{"compound": "LiZn3", "space_group": "P63/mmc", "method": "PET-OMAD-S (machine-learned potential)", "remark": "doubtful: the cell and its end members may not have kept one structure", "mixing energy relative to Li and Zn in the P63/mmc structure [meV atom⁻¹]": -168.4}